{"formula": "Sr2Ru2O7", "sg": "I41/amd", "case": "N substituting for O (next to 4 Sr), 1 in 28", "xc": "HSE", "density of states within about 0.4 eV of the Fermi energy [states/eV per atom]": 0.192, "spin polarization near E_F [%]": -99.96, "maximum atom-resolved spin moment [μB]": 1.758}
{"formula": "Zn4Al3", "sg": "P63/m", "xc": "DFT-LDA", "theoretical band-gap energy [eV]": 0.00}
{"formula": "rhombohedral ordered Cs2S0.5Se0.5", "sg": "R-3m", "case": "Cl-for-S substitution (Cl_S), 1 in 4", "xc": "r2SCAN+rVV10", "remark": "doubtful", "net μ_spin per cell [μB]": 0.000, "maximum atom-resolved spin moment [μB]": 0.000}
{"formula": "monoclinic Ni2AlP", "sg": "P2_1/c", "case": "(001) surface, 7.8 Å film", "xc": "r2SCAN+rVV10", "specific surface energy [J m⁻²]": 2.29}
{"formula": "cubic VCr4Al", "sg": "F-43m", "case": "Fe-for-Cr substitution (Fe_Cr), 1 in 16", "xc": "BEEF-vdW", "density of states within about 0.4 eV of the Fermi energy [states/eV per atom]": 0.716}
{"formula": "trigonal Mg6Pt2Ag", "sg": "P-3m1", "case": "(10-10) surface, 4.0 Å film", "xc": "r²SCAN", "specific surface energy [J m⁻²]": 0.94}
{"formula": "U2Rh2In", "sg": "P4/mbm", "xc": "GGA-PBEsol", "density of states within about 0.2 eV of the Fermi energy [states/eV per atom]": 2.304, "spin polarization near E_F [%]": 49.90, "maximum atom-resolved spin moment [μB]": 1.176}
{"formula": "rhombohedral Ti2Pt3Zn2", "sg": "R-3m", "case": "(0001) surface, 19.9 Å film", "xc": "DFT-LDA", "density of states within about 0.2 eV of the Fermi energy [states/eV per atom]": 0.507}
{"formula": "cubic Ta2VFe", "sg": "Fm-3m", "xc": "MACE-MPA-0 (machine-learned potential)", "isotropic aggregate V_P [km/s]": 4.932, "transverse acoustic velocity v_T in polycrystalline form [km/s]": 2.307, "θ_D from the mean sound velocity [K]": 313.0}
{"formula": "orthorhombic GeSi11", "sg": "C222", "case": "Bi-for-Ge substitution (Bi_Ge), 1 in 4", "xc": "HSE", "substitutional energy [eV]": 1.77}
{"formula": "rhombohedral YAgOSe", "sg": "R-3m", "case": "(11-20) surface, 7.9 Å film", "xc": "r²SCAN", "specific surface energy [J m⁻²]": 0.57}
{"formula": "trigonal WMoSe2Te2", "sg": "P-3m1", "case": "vanadium-for-W substitution, 1 in 6", "xc": "rVV10", "substitutional energy [eV]": -0.51}
{"formula": "hexagonal VS", "sg": "P-6m2", "case": "Ti-for-vanadium substitution (Ti_V), 1 in 18", "xc": "optB86b-vdW", "remark": "doubtful: it includes the strain energy of another functional's geometry", "substitutional energy [eV]": -1.08}
{"formula": "monoclinic Ag2HgSiSeTe3", "sg": "Cm", "case": "(010) surface, 8.8 Å film", "xc": "GGA-PBEsol", "ionization potential [eV]": 5.33}
{"formula": "V5CoPt4", "sg": "P4/mmm", "case": "(110) surface, 3.8 Å film", "xc": "HSE", "remark": "doubtful: it includes the strain energy of another functional's geometry", "specific surface energy [J m⁻²]": 2.72}
{"formula": "orthorhombic ordered Rb0.8K0.2I", "sg": "Immm", "case": "neutral H interstitial (H_i), 30-atom cell", "xc": "HSE", "remark": "doubtful: two programs disagree under PBEsol", "maximum atom-resolved spin moment [μB]": 0.616}
{"formula": "β-Ti3Au", "sg": "Pm-3n", "xc": "HSE12", "density of states within about 0.4 eV of the Fermi energy [states/eV per atom]": 0.580}
{"formula": "orthorhombic Ge2Te2S", "sg": "Cmc2_1", "xc": "GGA-PBEsol", "density of states within about 0.2 eV of the Fermi energy [states/eV per atom]": 0.402}
{"formula": "SnPt3S8", "case": "neutral antisite Pt on the S sublattice (Pt_S) (site 1 of 4) in a sheet, 36-atom cell, from the pure elements", "xc": "GGA-PBEsol", "formation energy [eV]": 2.37}
{"formula": "monoclinic K2Li2ThS4", "sg": "C2/m", "case": "(010) surface, 6.2 Å film", "xc": "HISS", "electron affinity (EA) [eV]": 1.32}
{"formula": "orthorhombic BaNiGa2", "sg": "Cmcm", "case": "(001) surface, 14.1 Å film", "xc": "HSE", "remark": "doubtful: it includes the strain energy of another functional's geometry", "specific surface energy [J m⁻²]": 0.87}
{"formula": "orthorhombic CrPt5", "sg": "Amm2", "case": "Mn-for-Cr substitution (Mn_Cr), 1 in 6", "xc": "HSE", "density of states within about 0.4 eV of the Fermi energy [states/eV per atom]": 0.721, "spin polarization near E_F [%]": -27.72, "net μ_spin per cell [μB]": 9.309, "maximum atom-resolved spin moment [μB]": 4.345}
{"formula": "Nb5Sn", "sg": "Cmmm", "xc": "GGA-PBEsol", "density of states within about 0.2 eV of the Fermi energy [states/eV per atom]": 0.869, "VRH shear modulus G [GPa]": 53.79, "E_VRH [GPa]": 146.4, "Voigt-Reuss-Hill Poisson ratio ν_VRH": 0.361, "isotropic aggregate V_P [km/s]": 5.248, "transverse acoustic velocity v_T in polycrystalline form [km/s]": 2.451}
{"formula": "orthorhombic YGe3", "sg": "Cmcm", "case": "(110) surface, 11.8 Å film", "xc": "r²SCAN", "theoretical band-gap energy [eV]": 0.00}